Simulation summary

4H-SiC, Ru in an interstitial position, lowest-energy structure on the migration pathway
functional: hybrid DFT (HSE06)
remark: a rival form or path lies close; not checked against measurements
lowest principal value of the elastic dipole (positive if it expands the crystal) (charge +2, Fermi level at the valence band top): 5.7 eV
middle principal value of the elastic dipole (positive if it expands the crystal) (charge +2, Fermi level at the valence band top): 21.0 eV
highest principal value of the elastic dipole (positive if it expands the crystal) (charge +2, Fermi level at the valence band top): 21.0 eV

monoclinic HfO<sub>2</sub> in P2<sub>1</sub>/c, #14, oxygen divacancy, charge-state-specific ground-state geometry
functional: DD-r²SCAN
remark: the pair may not be bound; not checked against measurements
lowest principal value of the elastic dipole (positive if it expands the crystal) (charge +4, Fermi level at the valence band top): -2.6 eV
middle principal value of the elastic dipole (positive if it expands the crystal) (charge +4, Fermi level at the valence band top): 3.5 eV
highest principal value of the elastic dipole (positive if it expands the crystal) (charge +4, Fermi level at the valence band top): 22.2 eV